Computed values

r²SCAN+rVV10 run on C6H12CaO14P2 [P-1] finished: bulk over shear modulus = 1.67, longitudinal sound speed = 4.28 km/s, transverse sound speed = 2.47 km/s, mean sound speed = 2.74 km/s, Debye temperature = 383 K, minimum lattice thermal conductivity = 1.1 W/(m K)
DFT-r2SCAN run on Ba2AgBiO6 [C2/m, monoclinic] finished: field gradient Vzz (Ag) = -6.07 ×10²¹ V/m², field gradient's asymmetry (Ag) = 0.15, field gradient Vzz (Ba) = 4.59 ×10²¹ V/m², field gradient's asymmetry (Ba) = 0.65, quadrupole coupling size (Ba) = 26.2 MHz, highest NQR line (Ba) = 14.0 MHz
DFT-r2SCAN run on Hf3Pt4Bi2Sb2 [I-42m, tetragonal] finished: hole mass (in the ab plane) = 0.26 m_e
r²SCAN+rVV10 run on ZnMnTe2 [R3m] finished: electron effective mass = 0.63 electron masses
DFT-r2SCAN run on NdGdS3 [Cmcm, orthorhombic] finished: hole mass (along c) = 0.35 m_e, hole mass (along a) = 1.4 m_e, hole mass (along b) = 1.5 m_e
DFT-HSE06 run on C14H14Cl2CuN2O2 [P-1, triclinic] finished: sizes of the largest moments within atomic spheres (Cu) = 0.69 μB
DFT-r2SCAN run on Hf3ZrCo2 [Pmc2_1, orthorhombic] finished: mean Bader basin volume (Hf) = 16.2 Å³, mean Bader basin volume (Zr) = 16.0 Å³, mean Bader basin volume (Co) = 22.0 Å³
r²SCAN+rVV10 run on FeSbO2At [P21/m] finished: formation energy = -0.97 eV per atom